DFT results

| Crystal | Method | Remark | Result |
|---|---|---|---|
| BaxPb1−xTiO3 (x = 0.5)/Sr0.5Pb0.5Sn0.25Ti0.75O3 grown on Sr0.5Pb0.5Sn0.25Ti0.75O3(001) | a dielectric-dependent hybrid with spin–orbit coupling | this method failed a lab check: barrier for electrons | Ec(Sr0.5Pb0.5Sn0.25Ti0.75O3) - Ec(Ba0.5Pb0.5TiO3) 0.138 eV |
| BaTiO3/SrZrxHf1−xO3 (x = 0.5) grown on BaTiO3(001) | a dielectric-dependent hybrid with spin–orbit coupling | this method failed a lab check: barrier for electrons | Ec(SrZr0.5Hf0.5O3) - Ec(BaTiO3) 2.108 eV |
| AlP1−xSbx (x = 0.375)/GaAs grown on GaAs(001) | HSE06 with spin–orbit coupling | - | Ec(GaAs) - Ec(AlP0.625Sb0.375) 0.045 eV; Ev(AlP0.625Sb0.375) - Ev(GaAs) -0.038 eV; theoretical energy gap of AlP0.625Sb0.375 1.298 eV; theoretical energy gap of GaAs 1.304 eV |
| AlSb/In0.1875Al0.8125As0.25Sb0.75 grown on InAs(001) | HSE06 with spin–orbit coupling | - | Ec(In0.1875Al0.8125As0.25Sb0.75) - Ec(AlSb) -0.017 eV; Ev(AlSb) - Ev(In0.1875Al0.8125As0.25Sb0.75) 0.059 eV; theoretical energy gap of AlSb 1.419 eV; theoretical energy gap of In0.1875Al0.8125As0.25Sb0.75 1.462 eV |
| AlAs1−xSbx (x = 0.4375)/InxGa1−xAs (x = 0.5625) grown on InP(001) | HSE06 with spin–orbit coupling | - | Ec(In0.5625Ga0.4375As) - Ec(AlAs0.5625Sb0.4375) -0.847 eV; Ev(AlAs0.5625Sb0.4375) - Ev(In0.5625Ga0.4375As) -0.105 eV; theoretical energy gap of AlAs0.5625Sb0.4375 1.553 eV; theoretical energy gap of In0.5625Ga0.4375As 0.601 eV |
| InxGa1−xSb (x = 0.4375)/InAs grown on InAs(110) | HSE06 with spin–orbit coupling | - | Ec(InAs) - Ec(In0.4375Ga0.5625Sb) -0.867 eV; theoretical energy gap of InAs 0.300 eV |
| InxGa1−xAs (x = 0.375)/InxGa1−xP (x = 0.875) grown on InP(001) | HSE06 with spin–orbit coupling | - | Ec(In0.875Ga0.125P) - Ec(In0.375Ga0.625As) 0.309 eV; Ev(In0.375Ga0.625As) - Ev(In0.875Ga0.125P) 0.435 eV; theoretical energy gap of In0.375Ga0.625As 0.602 eV; theoretical energy gap of In0.875Ga0.125P 1.345 eV |
| InxGa1−xP (x = 0.8125)/InxAl1−xP (x = 0.75) grown on InP(001) | HSE06 with spin–orbit coupling | - | Ec(In0.75Al0.25P) - Ec(In0.8125Ga0.1875P) 0.274 eV; Ev(In0.8125Ga0.1875P) - Ev(In0.75Al0.25P) 0.116 eV; theoretical energy gap of In0.8125Ga0.1875P 1.368 eV; theoretical energy gap of In0.75Al0.25P 1.759 eV |
| GaAs1−xSbx (x = 0.875)/In0.0625Ga0.9375As0.3125Sb0.6875 grown on AlAs0.125Sb0.875(110) | HSE06 with spin–orbit coupling | - | Ec(In0.0625Ga0.9375As0.3125Sb0.6875) - Ec(GaAs0.125Sb0.875) -0.226 eV; Ev(GaAs0.125Sb0.875) - Ev(In0.0625Ga0.9375As0.3125Sb0.6875) 0.043 eV; theoretical energy gap of GaAs0.125Sb0.875 0.412 eV; theoretical energy gap of In0.0625Ga0.9375As0.3125Sb0.6875 0.228 eV |
| InP/In0.8125Ga0.1875As0.0625P0.9375 grown on InAs0.25P0.75(110) | HSE06 with spin–orbit coupling | - | Ec(In0.8125Ga0.1875As0.0625P0.9375) - Ec(InP) -0.043 eV; Ev(InP) - Ev(In0.8125Ga0.1875As0.0625P0.9375) -0.098 eV; theoretical energy gap of InP 1.268 eV; theoretical energy gap of In0.8125Ga0.1875As0.0625P0.9375 1.128 eV |
| InAs/GaP1−xSbx (x = 0.875) grown on InAs(001) | HSE06 with spin–orbit coupling | - | Ec(GaP0.125Sb0.875) - Ec(InAs) 0.786 eV; Ev(InAs) - Ev(GaP0.125Sb0.875) -0.544 eV; theoretical energy gap of InAs 0.300 eV; theoretical energy gap of GaP0.125Sb0.875 0.543 eV |
| Ge/Si0.15625Ge0.8125Sn0.03125 grown on Ge(110) | HSE06 with spin–orbit coupling | - | Ec(Si0.15625Ge0.8125Sn0.03125) - Ec(Ge) 0.003 eV; Ev(Ge) - Ev(Si0.15625Ge0.8125Sn0.03125) 0.081 eV; theoretical energy gap of Ge 0.716 eV; theoretical energy gap of Si0.15625Ge0.8125Sn0.03125 0.801 eV |
| InxAl1−xN (x = 0.125)/AlxGa1−xN (x = 0.3125) grown on GaN(0001) | HSE06 with spin–orbit coupling | - | Ec(Al0.3125Ga0.6875N) - Ec(In0.125Al0.875N) -0.314 eV; theoretical energy gap of In0.125Al0.875N 4.338 eV; theoretical energy gap of Al0.3125Ga0.6875N 3.795 eV |
| InP/In0.5625Al0.4375As0.9375P0.0625 grown on In0.625Ga0.375P(001) | HSE06 with spin–orbit coupling | - | Ec(In0.5625Al0.4375As0.9375P0.0625) - Ec(InP) 0.205 eV; Ev(InP) - Ev(In0.5625Al0.4375As0.9375P0.0625) -0.225 eV; theoretical energy gap of InP 1.417 eV; theoretical energy gap of In0.5625Al0.4375As0.9375P0.0625 1.397 eV |
| BaxPb1−xHfO3 (x = 0.5)/LaScO3 grown on LaScO3(001) | a dielectric-dependent hybrid with spin–orbit coupling | this method failed a lab check: barrier for electrons | Ec(LaScO3) - Ec(Ba0.5Pb0.5HfO3) 1.678 eV |
| InxGa1−xP (x = 0.1875)/Al0.125Ga0.875As0.4375P0.5625 grown on In0.1875Ga0.8125P(001) | HSE06 with spin–orbit coupling | - | Ec(Al0.125Ga0.875As0.4375P0.5625) - Ec(In0.1875Ga0.8125P) 0.015 eV; Ev(In0.1875Ga0.8125P) - Ev(Al0.125Ga0.875As0.4375P0.5625) -0.181 eV; theoretical energy gap of In0.1875Ga0.8125P 2.201 eV; theoretical energy gap of Al0.125Ga0.875As0.4375P0.5625 2.035 eV |